Calculated properties

- Ge(OMe)4 adsorbed on hydroxylated α-Al2O3(0001), with 15.3 bridging OH per nm², coverage 0.73 per nm², intact: ωB97M-V//r2SCAN+rVV10 (remark: not checked against measurements) adsorption energy (negative if bound) -1.04 eV
- Ru(C2H5)Cp(CO)2 adsorbed on Ru(10-15) precovered with 5.9 O per nm², 1.69 nm² cell: r2SCAN+rVV10//rev-vdW-DF2 (remark: the same calculation in rev-vdW-DF2 missed its lab check on clean surfaces; the layer rearranges into a higher form than its reference, and a lower one may exist; the search may have missed a lower arrangement of the layer) adsorption energy (negative if bound) -2.99 eV, change in adsorption energy from the clean surface (positive if weaker) 1.02 eV
- NH3 adsorbed on β-Si3N4(0001) carrying 6.0 Cl atoms and 6.0 NH groups per square nanometre, coverage 0.67 per nm², intact: RPBE-D3//r2SCAN+rVV10 (remark: not checked against measurements) adsorption energy (negative if bound) -0.16 eV
- EtOH adsorbed on Si(110), with one H on each top Si atom, coverage 0.80 per nm², intact: r2SCAN+rVV10 (remark: not checked against measurements) adsorption energy (negative if bound) -0.26 eV
- MoF6 adsorbed on the bare a-InGaZnO4 surface (a = amorphous), coverage 0.86 per nm², intact: RPBE-D3//r2SCAN+rVV10 (remark: not checked against measurements; partly dissociated, with a bond stretched by over 18%; one small patch, and a learned potential made the glass; a bond of the surface opens) adsorption energy (negative if bound) -1.77 eV
- Mo((CH3)3CN)2(N(CH3)2)2 adsorbed on Si-terminated Mo5Si3(110): rev-vdW-DF2 (remark: this method missed its lab check; some starts fell apart, so it may be short-lived) adsorption energy (negative if bound) -2.28 eV, formation energy (against Mo(s), CH4(g), NH3(g) and H2(g)) 8.24 eV
- WF6 on an a-HfO2 surface with an OH density of 6.7 nm⁻², coverage 0.84 per nm², intact: ωB97M-V//r2SCAN+rVV10 (remark: not checked against measurements; partly dissociated, with a bond stretched by over 18%; one small patch, and a learned potential made the glass; a bond of the surface opens) adsorption energy (negative if bound) -1.96 eV
- SiCl3F adsorbed on Si-terminated t-WSi2(112): r2SCAN+rVV10//rev-vdW-DF2 (remark: the same calculation in rev-vdW-DF2 missed its lab check) adsorption energy (negative if bound) -0.41 eV, formation energy (against HF(g), SiH4(g), HCl(g) and H2(g)) -4.28 eV
- SiH(NMe2)3 adsorbed on α-cristobalite SiO2(101) with 4.9 Si-CH3 per nm², coverage 0.61 per nm², intact: rev-vdW-DF2//r2SCAN+rVV10 (remark: not checked against measurements) adsorption energy (negative if bound) -0.55 eV
- AlMe2Cl on the clean, unpassivated AlN(10-10) surface, coverage 1.08 per nm², intact: RPA@PBEsol//r2SCAN+rVV10 (remark: not checked against measurements; counts from the monomer, though the vapour can be largely dimers; at best metastable, as a reacted form is lower in r2SCAN+rVV10) adsorption energy (negative if bound) -3.06 eV
- SiCl4 adsorbed on unsupported graphene, coverage 0.77 per nm², intact: rev-vdW-DF2//r2SCAN+rVV10 (remark: not checked against measurements) adsorption energy (negative if bound) -0.37 eV
- TiCl4 adsorbed on bare bixbyite-structured In2O3(111), coverage 0.56 per nm², intact: RPA+rSE@PBEsol//r2SCAN+rVV10 (remark: not checked against measurements; partly dissociated, with a bond stretched by over 18%; at best metastable, as a reacted form is lower in r2SCAN+rVV10; a bond of the surface opens) adsorption energy (negative if bound) -2.28 eV
- adsorption of NH3 on Ta-terminated θ-TaN(0001) (bare), coverage 1.12 per nm², intact: RPA@PBEsol//r2SCAN+rVV10 (remark: not checked against measurements; the surface is metastable, as it has a lower form) adsorption energy (negative if bound) -1.17 eV
- H2 adsorbed on Mo(110) precovered with 10.7 O per nm², 1.12 nm² cell: rev-vdW-DF2 (remark: this method missed its lab check on clean surfaces; the layer has a lower arrangement that the search missed) adsorption energy (negative if bound) -0.26 eV
- atomic Cl adsorbed on bare monoclinic ZrO2(-111), coverage 0.75 per nm²: rev-vdW-DF2//r2SCAN+rVV10 (remark: not checked against measurements) adsorption energy (negative if bound) -1.46 eV, adsorption energy (against half a free Cl2 molecule) -0.04 eV
- aniline adsorbed on bare rutile TiO2(110), coverage 0.87 per nm², intact: ωB97M-V//r2SCAN+rVV10 (remark: depends on the slab's thickness) adsorption energy (negative if bound) -1.88 eV
- CH3Cl adsorbed on the Al/Sc-terminated Al3Sc(111) surface: r2SCAN+rVV10//rev-vdW-DF2 (remark: the same calculation in rev-vdW-DF2 missed its lab check) adsorption energy (negative if bound) -0.63 eV, formation energy (against CH4(g), HCl(g) and H2(g)) 0.31 eV
- AlMe2(OiPr) adsorbed on Si0.5Ge0.5(100)-(2×1), with one H on each dimer atom, coverage 0.82 per nm², intact: ωB97M-V//r2SCAN+rVV10 (remark: not checked against measurements; one random arrangement of the alloy; counts from the monomer, though the vapour can be largely dimers; at best metastable, as a reacted form is lower in r2SCAN+rVV10) adsorption energy (negative if bound) -0.67 eV
- PH3 adsorbed on the Ni/Si-terminated NiSi(111) surface: RPBE//rev-vdW-DF2 (remark: the same calculation in rev-vdW-DF2 missed its lab check) adsorption energy (negative if bound) -0.32 eV
- AsEt3 adsorbed on bare Cu(111), coverage 0.67 per nm², intact: r2SCAN+rVV10 (remark: this method missed its lab check) adsorption energy (negative if bound) -1.79 eV
- SiH2F2 adsorbed on Ru/Si-terminated CsCl-type RuSi(110): r2SCAN+rVV10//rev-vdW-DF2 (remark: the same calculation in rev-vdW-DF2 missed its lab check; some starts fell apart, so it may be short-lived) adsorption energy (negative if bound) -1.88 eV, formation energy (against HF(g), SiH4(g) and H2(g)) -4.49 eV
- Ta(NMe2)5 adsorbed on bare Ge(100), with buckled dimers (p(2×2)), coverage 0.78 per nm², intact: rev-vdW-DF2//r2SCAN+rVV10 (remark: the same calculation in r2SCAN+rVV10 missed its lab check; partly dissociated, with a bond stretched by over 18%; at best metastable, as a reacted form is lower in r2SCAN+rVV10) adsorption energy (negative if bound) -1.12 eV
- (3-aminopropyl)triethoxysilane adsorbed on 4H-SiC(0001), with one OH on each top Si atom, coverage 0.56 per nm², intact: rev-vdW-DF2//r2SCAN+rVV10 (remark: not checked against measurements; an idealized termination) adsorption energy (negative if bound) -1.09 eV
- CH3OH adsorbed on Rh(111) precovered with 3.0 CH2CHCH2 per nm², 1.01 nm² cell: optB88-vdW//rev-vdW-DF2 (remark: the same calculation in rev-vdW-DF2 missed its lab check on clean surfaces) adsorption energy (negative if bound) -0.55 eV
- atomic Cl adsorbed on Ni(111): RPBE//rev-vdW-DF2 (remark: the same calculation in rev-vdW-DF2 missed its lab check) adsorption energy (negative if bound) -3.05 eV, formation energy (against HCl(g) and H2(g)) -0.84 eV
- Ir(MeCp)(chd) adsorbed on Ir(111), chd: 1,3-cyclohexadiene: RPBE//rev-vdW-DF2 (remark: the same calculation in rev-vdW-DF2 missed its lab check) adsorption energy (negative if bound) 0.53 eV, formation energy (against Ir(s), CH4(g) and H2(g)) 15.56 eV
- adsorbed Al(N(CH3)2)I2 on γ-TiAl(110) with Al termination: rev-vdW-DF2 (remark: this method missed its lab check; some starts fell apart, so it may be short-lived) adsorption energy (negative if bound) -2.62 eV, formation energy (against Al(s), CH4(g), NH3(g), HI(g) and H2(g)) -2.94 eV
- EtNH2 adsorbed on TiN(111), with a full layer of NH in the places of the next N, coverage 1.08 per nm², intact: vdW-DF2 (remark: not checked against measurements; an idealized termination) adsorption energy (negative if bound) -0.34 eV
- CpH* on W(110): optB88-vdW//rev-vdW-DF2 (remark: the same calculation in rev-vdW-DF2 missed its lab check) adsorption energy (negative if bound) -2.41 eV, formation energy (against CH4(g) and H2(g)) 3.56 eV
- SiF2* on Si-terminated TaSi2(10-12): optB88-vdW//rev-vdW-DF2 (remark: the same calculation in rev-vdW-DF2 missed its lab check) adsorption energy (negative if bound) -1.70 eV, formation energy (against HF(g), SiH4(g) and H2(g)) -2.89 eV
- cyclic CH2CH2CH2CH2CH2 adsorbed on Si-terminated NbSi2(10-12): RPBE//rev-vdW-DF2 (remark: the same calculation in rev-vdW-DF2 missed its lab check) adsorption energy (negative if bound) 0.23 eV, formation energy (against CH4(g) and H2(g)) 4.34 eV
- C2H4 on fluorinated β-phase Ga2O3(010) with terminal and bridging F densities of 2.9 and 8.7 nm⁻², coverage 0.73 per nm², intact: r2SCAN+rVV10 (remark: not checked against measurements; the surface is metastable, as it has a lower form; a bond of the surface opens) adsorption energy (negative if bound) -0.84 eV